{"compound": "a-Si21.9Ta13.5O38.8N25.8", "method": "HSE", "remark": "a learned potential made the glass", "computed E_gap (incl. tail states) [eV]": 3.12}
{"compound": "amorphous Si49Al31La20 oxide", "method": "HSE", "remark": "a learned potential made the glass", "computed E_gap (incl. tail states) [eV]": 5.69}
{"compound": "amorphous aluminum yttrium silicon tantalum oxide (Al0.405Y0.36Si0.135Ta0.1O1.667)", "method": "HSE", "remark": "a learned potential made the glass", "computed E_gap (incl. tail states) [eV]": 5.42}
{"compound": "amorphous aluminum silicon lanthanum oxide (Al0.5Si0.32La0.18O1.66)", "method": "HSE", "remark": "a learned potential made the glass", "computed E_gap (incl. tail states) [eV]": 5.75}